r2SCAN predicts that CsVN2 (Fd-3m, cubic) has a signed birefringence (nε − nω) of 0.000.
PBEsol predicts that ScInO3 (R-3, rhombohedral) (remark: doubtful: two programs disagree under PBEsol) has a signed birefringence (nε − nω) of -0.064.